the aqueous cleavage of the Si-Si bond of Si(AsH2)(SiH3)(OH)-SiH3 (a cluster model of silicon with arsenic) by OH⁻, 3 further explicit waters, etchant at 1 mol/L, associative path | PBE0-D3(BJ)/SMD//B3LYP-D4 (remark: this method missed its lab check) | relative Gibbs energy of the post-reaction complex (25 °C, separated reactants as zero) -80.3 kJ/mol
H-terminated Si(100)-(2×1) (one H per dimer atom), Cl atom (bonded to Zr; one of 4 alike) of intact adsorbed ZrCl4, coverage 0.85 × 10¹⁴ cm⁻² | HSE06 ΔSCF on r2SCAN+rVV10 geometries (remark: not checked against measurements) | E_B(Cl 2p3/2) − E_B(Cl 2p3/2, Cl bonded to Zr in ZrCl4 gas) -1.76 eV
gas-phase reaction NbCl5(PMe3) → NbCl5 + PMe3 | PBE0-D3(BJ) (remark: not checked against measurements) | bond strength as the dissociation enthalpy at T = 298 K 133.1 kJ/mol | entropy of reaction at 298 K and 1 bar 158 J/(mol K)
gas-phase reaction GaCl3(NHMe2) → GaCl3 + HNMe2 | CCSD(T)//PBE0-D3(BJ) | bond strength as the dissociation enthalpy at T = 298 K 161.7 kJ/mol
bare W(110), reaction HfCl4 → HfCl3* + Cl* at a full inhibitor layer of C6H6 (bound by C6H6 → C6H5* + ½ H2; 2.7 per nm²), 1.48 nm² cell | optB88-vdW//r2SCAN+rVV10 (remark: not checked against measurements; from a constrained structure, not a true saddle; the top may be a constrained point on the way into the layer) | E_TS relative to the separated reactants -0.42 eV | ΔE‡ shift of the TS level by the inhibitor (inhibited − uninhibited, best site on each) 2.02 eV
clean Ru(0001) compared with amorphous Ta2O5 with an OH density of 4.7 nm⁻², initial uptake of tricarbonyl(trimethylenemethane)ruthenium after the inhibitor acetylacetone (enol) (100 Pa; a full layer wherever it stays), gas-phase precursor at a pressure of 10 Pa | transition-state theory on r2SCAN+rVV10 (no better than guessing on published processes) (remark: this method missed its lab check on sticking probabilities; first steps on ideal surfaces, not a film's selectivity; one patch of a glass that a learned potential made; the limits are for a further step that takes 1 s or no time; the slab has a lower form; this approach missed its lab check on selectivity; uptake on Ru(0001) is rough) | minimum log10 ratio of the uptake rate on Ru(0001) to that on Ta2O5 at 150 °C 10.9 | orders of magnitude by which uptake on Ru(0001) is faster than on Ta2O5 at 150 °C, upper limit 12.1
aqueous-phase oxidation of SiH2(OH)-SiH(SiH3)2 (a model cluster for silicon) by HO2⁻ at the Si-Si bond, 3 additional explicit water molecules, 1 M etchant, stepwise oxidation | PBE0-D3(BJ)/SMD//B3LYP-D4 (remark: this method missed its lab check) | Gibbs free energy of the reactant complex relative to the separated reactants at 25 °C -15.4 kJ/mol | ΔG‡(TS1) vs. separated reactants (Si–O formation, 25 °C) 23.4 kJ/mol | free energy ΔG of the reaction intermediate referenced to infinitely separated reactants (adduct, 25 °C) 1.7 kJ/mol | TS2 free energy relative to the sum of the isolated reactants (Si-O forms as Si-Si and O-O break with H transfer, T = 25 °C) 2.2 kJ/mol | relative Gibbs energy of the post-reaction complex (25 °C, separated reactants as zero) -500.3 kJ/mol
the gas-phase dissociative electron attachment e⁻ + TaCl3(OH) → TaCl3⁻ + OH | CCSD(T)//ωB97X-D3(BJ) (remark: not checked against measurements; a ground state's spin is unsure) | minimum energy thermochemically required for the reaction at 0 K 3.52 eV